According to the study of doping limits (r2SCAN+rVV10, against HSE06's band edges), Al2TeSe in P-6m2, No. 187 has an upper limit of the Fermi level under n-type doping, measured down from the CBM of -0.56 eV and a p-type Fermi level limit above E_v of -0.48 eV.
At the the study of doping limits (r2SCAN, against HSE06's band edges) level, Cu2ZnO4 in I41/amd, No. 141 shows an upper limit of the Fermi level under n-type doping, measured down from the CBM of -0.309 eV and a p-type Fermi level limit above E_v of 0.38 eV.
At the the study of doping limits (r2SCAN, against HSE06's band edges) level, LiMgBN2 in I-4m2, No. 119 shows an upper limit of the Fermi level under n-type doping, measured down from the CBM of -0.15 eV and a p-type Fermi level limit above E_v of 1.84 eV.
According to the study of doping limits (r2SCAN, against HSE06's band edges), Mg2SeS in P-4m2, No. 115 has an upper limit of the Fermi level under n-type doping, measured down from the CBM of -0.762 eV and a p-type Fermi level limit above E_v of 0.35 eV.
According to the study of doping limits (r2SCAN, against HSE06's band edges), La2TiO5 in Cmcm, No. 63 has an upper limit of the Fermi level under n-type doping, measured down from the CBM of 0.76 eV.
At the the study of doping limits (r2SCAN, against HSE06's band edges) level, CuZn2InSe4 in I-42m shows an upper limit of the Fermi level under n-type doping, measured down from the CBM of 0.17 eV and a p-type Fermi level limit above E_v of 0.29 eV.
According to the study of doping limits (r2SCAN+rVV10, against HSE06's band edges), Sn4Se3S in Pmn21, No. 31 has an upper limit of the Fermi level under n-type doping, measured down from the CBM of 0.325 eV and a p-type Fermi level limit above E_v of -0.52 eV.
According to the study of doping limits (r2SCAN+rVV10, against HSE06's band edges), Bi2GeTe4 in R-3m, No. 166 has an upper limit of the Fermi level under n-type doping, measured down from the CBM of 0.59 eV and a p-type Fermi level limit above E_v of 0.39 eV.